Calculated properties

Compound	Symmetry	Case	Theory	Density of states within about 0.2 eV of the Fermi level [states/eV per atom]
Ti5AuIn4 (101)	P4/mmm, No. 123	11.7 Å slab	r2SCAN+SOC	0.912